Calculated properties

harmonic transition-state theory on r²SCAN+rVV10//rev-vdW-DF2 gives the reaction Me-amd* → CH3NC(CH3)NCH2* + H* on Ru(10-15) precovered with 23.6 B per nm² (1.35 nm² cell, Me-amd: N,N'-dimethylacetamidinate) (remark: the same calculation in rev-vdW-DF2 missed its lab check on clean surfaces' barriers; the surface itself rearranges; the barrier may be far too high, as the path may not begin at the reactant's lowest pose; the search may have missed a lower arrangement of the layer; the barrier may be too low, as DFT didn't follow the whole path) a log10 of the reverse rate constant in s⁻¹ at 300 °C, per site at unit coverages of -4.7.
harmonic transition-state theory on rev-vdW-DF2 predicts that the reaction Rh(hfac)(CO)2* → Rh(CO)2* + hfac* on Rh(111) precovered with 2.5 I per nm² (1.57 nm² cell, hfac: hexafluoroacetylacetonate) (remark: this method missed its lab check on clean surfaces' barriers; a ligand is bound by another atom than usual; the barrier may be too high, as the path starts above the reactants' lowest state) has a log10 of the reverse rate constant in s⁻¹ at 300 °C, per site at unit coverages of 3.8.